hexagonal Tc(0001)/cubic LaS(100) interface | r2SCAN+rVV10 | ideal work of separation (W_sep): 2.08 J/m^2 | shortest interatomic distance across the interface: 2.52 Å | work function difference (Tc minus LaS): 2.73 eV